Computed values

Formula & Space group & System & Functional & Remark & Result \\
\hline
an adatom of Cl on free-standing monolayer SnSe (puckered) & - & - & rev-vdW-DF2 & - & equilibrium charge state at midgap -1 e \\
Ru & P6_3/mmc & free-standing (0001) slab, 0.64 nm thick,, slab of 3 atomic layers, ordered H adlayer (7.9 atoms/nm²) on the top surface, 300 K, transport along [1-100] & RPBE on rescaled r2SCAN geometries & not checked against measurements & Sharvin conductance per unit width with E_F shifted by -0.2 eV 11.8 G₀/nm; Sharvin conductance per unit width with E_F shifted by -0.1 eV 12.0 G₀/nm; Sharvin conductance per unit width with E_F shifted by +0.1 eV 12.4 G₀/nm; Sharvin conductance per unit width with E_F shifted by +0.2 eV 12.7 G₀/nm \\
clean (110) surface of tungsten & - & reaction HfCp(NMe2)3 → C11H22HfN3* + H* (by C-H scission; HfCp(NMe2)3 = (cyclopentadienyl)tris(dimethylamido)hafnium), simulation cell cross-section 1.13 nm² & rev-vdW-DF2//r2SCAN+rVV10 & r2SCAN+rVV10 missed its lab check on barriers; crowded by its periodic images; the adsorbed molecule has a nearly broken bond & activation energy from the adsorbed state 0.82 eV \\
initially bare a-InGaZnO4 after replacement of 6.0 O/nm² with Br (2 Br per O replaced) & - & reaction O(surface) + 2 HBr(g) → 2 Br(surface) + H2O(g), 1.16 nm^2 surface supercell & r2SCAN+rVV10 & not checked against measurements; a rebuilt layer, which a real surface needn't reach; one patch of a glass that a learned potential made & integral reaction energy at this coverage, averaged from zero coverage -2.30 eV; mean differential reaction energy over the coverage step from 3.4 per nm² to this coverage -1.52 eV \\
amorphous mixed oxide of indium, gallium and zinc in the atomic proportions 2:2:1 & - & O atom (bonded to 1 In, 1 Ga and 1 Zn at 1.83 to 2.18 Å), pristine, quenched model 1 & r2SCAN with semicore states & such values missed their lab check; a learned potential made the glass & ¹⁷O quadrupolar coupling constant C_Q -4.64 MHz \\
Si(111) with a full monolayer of CH3 in on-top sites & - & B atom (in BF2; bonded to 2 F, and to C of the surface) of reacted BF3 (split into CH3BF2 (with CH3 from the slab, with no bond to the surface) and F (on Si)), at a coverage of 0.87/nm² & r2SCAN on r2SCAN+rVV10 geometries & other products may be lower & ground-state QTAIM charge of B 2.29 e \\
the reaction CHCHCHCHC* + O* → CHCCHCHC* + OH* on Ni(111) & - & - & harmonic transition-state theory on optB88-vdW//rev-vdW-DF2 & the same calculation in rev-vdW-DF2 missed its lab check on barriers; a much lower path may exist & common logarithm of the rate constant of the forward reaction in s⁻¹ per site, at 200 °C and unit coverages -0.8; common logarithm of the rate constant of the forward reaction in s⁻¹ per site, at 300 °C and unit coverages 1.7; common logarithm of the rate constant of the forward reaction in s⁻¹ per site, at 400 °C and unit coverages 3.5; log10 of the reverse rate constant in s⁻¹ at 300 °C, per site at unit coverages 0.5 \\
AlH2Cl(ads) → AlH2(ads) + Cl(ads) on RhAl(110) with mixed Al/Rh termination & - & - & optB88-vdW//rev-vdW-DF2 & this method puts whole depositions too far uphill & reaction energy relative to isolated adsorbed species, without coadsorbate interactions 0.54 eV \\
As substitution for Si at the (113) TB of C54 TiSi2 & - & substituting on the most open Si site, one solute atom per 0.72 nm², with a the shortest axis and c the longest & r²SCAN & not checked against measurements & bulk-to-segregation-site energy difference for the solute, substitutional in bulk TiSi2 as reference (negative = exothermic segregation) -0.20 eV \\
ZrO2 (polar orthorhombic Pca2₁) doped with Al on 6.25% of the cation sublattice and charge-balanced by vacancies on 1.56% of O sites & - & (111) layer under equibiaxial strain of -1%, one Zr30Al2O63 special quasi-random cell, domain-wall-free switching with interchange of spacer and polar sublayers & r2SCAN+rVV10 & not checked against measurements; the polar phase is strongly distorted & switching barrier E_b 19.6 meV per formula unit; ΔE(reversed − initial), same dopant site occupancy 16.8 meV per formula unit; P_sp (half the switching charge along c) 38.3 μC cm⁻²; spontaneous polarization in the film thickness direction 22.7 μC cm⁻² \\
bare Mo(110) & - & surface Mo atom (bonded to 10 Mo, and to 3 C of the adsorbate; 0.2 Å above the adsorbate-free surface's top heavy atom) beside the adsorbed product of the step Pt(MeCp)Me3 → Pt(MeCp)Me2* + Me*, coverage 0.89 per nm² & r2SCAN on r2SCAN+rVV10 geometries & the product may have lower forms & ground-state QTAIM charge of Mo 0.40 e; Mo Bader charge (core-hole state, incl. hole charge) -0.08 e \\
wurtzite ZnO & P63mc & Cu on Zn's site next to a vacancy of Zn, charge 0, spin 3/2, about C1 symmetry, nucleus: O with 1 Cu at 1.82 Å and 2 Zn at 1.95 Å, 1.82 Å from the atom with the most spin & DD-PBE0 on HSE06 geometries & sensitive to the k-mesh & isotropic hyperfine parameter a for ¹⁷O -11.5 MHz; anisotropic part b of the ¹⁷O hyperfine interaction (A∥ = a_iso + 2b) -19.7 MHz; ¹⁷O NQCC -5.53 MHz; spin-up minus spin-down electron count in the atom's Voronoi cell 0.430 electrons \\
SiH2OCH3* on Si-terminated NbSi2(10-12) & - & - & rev-vdW-DF2 & the surface itself rearranges & Bader net charge Q_ads -0.74 e; work function shift on adsorption at 1 adsorbate per 1.53 nm² -0.52 eV; wavenumber of the stiffest harmonic adsorbate mode 3052 cm⁻¹ \\
monoclinic HfO2 & P2_1/c & C-W pair (CO–WHf), charge -2, at a 4-fold site of O, C1 symmetry, local vibrational mode: the only one & r²SCAN & its lab check passed, but had no case like this; may lie within the host's longitudinal optical band & ω_harm 860 cm⁻¹; vibrational frequency in the harmonic approximation with the defect's C labelled as ¹³C rather than ¹²C 833 cm⁻¹ \\
Hf2Au & I4/mmm & r2SCAN-relaxed structure & r²SCAN & - & ρ₀λ product along a (constant mean free path approximation) 19.3 ×10⁻¹⁶ Ω m²; c-axis ρ₀λ figure of merit in the constant-mean-free-path approximation 31.4 ×10⁻¹⁶ Ω m²; ρλ product (constant mean free path, from the direction-averaged conductivity) 22.1 ×10⁻¹⁶ Ω m² \\
alpha-Ga2O3 & R-3c & W interstitial defect (W_i) & r2SCAN with HSE06 band edges & a lower state may be missing; a further charge may be stable & maximum stable charge state 6 e; q_min (lowest stable charge state) 1 e \\